DFT results

RPBE gives lattice diffusion of W in Mo (remark: the same calculation in r2SCAN missed its lab check) a Q_d, including any defect formation of 4.21 eV.